{"compound": "PtPdSi2", "space_group": "Pmc21", "system": "-2% biaxial strain in the (001) plane", "method": "DFT-PBE", "remark": "doubtful: the k-mesh, or the interpolation on it, may be too coarse", "DOS within ~0.2 eV of EF [states/eV per atom]": 0.255}
{"compound": "niobium mononitride", "space_group": "#186", "method": "DFT-PBEsol", "DOS within ~0.2 eV of EF [states/eV per atom]": 0.294, "mean magnitude of the group velocity on the Fermi surface [10⁵ m/s]": 3.337, "ΔE relative to the B1 phase [meV per atom]": 284.1}
{"compound": "SbZn3", "space_group": "#221", "system": "using the TiZn3 cell parameters", "method": "DFT-PBEsol", "DOS within ~0.2 eV of EF [states/eV per atom]": 0.302}
{"compound": "Re6IrPd", "space_group": "P-6m2", "system": "on the lattice of Mn6IrPd", "method": "DFT-PBE", "DOS within ~0.2 eV of EF [states/eV per atom]": 0.404}